First-principles data

tetragonal AgAu2NbTe4 (silver gold niobium telluride) (P-42m) / r²SCAN+rVV10 / density 7.53 g/cm³ / energy above competing phases 19 meV/atom / cohesive energy 3.69 eV/atom
monoclinic La2MnNbO6 (lanthanum manganese niobium oxide) (P21/c) / r2SCAN / shear modulus 56 GPa / Young's modulus 151 GPa
hexagonal CsTi24Ta6Ga9C18O6 (P-62m) / r2SCAN / volume 13 Å³ per atom
rhombohedral Co2Ga2GeSb(01-12) surface (R3m), nonmagnetic calculation / r2SCAN / surface energy 1.0 J/m²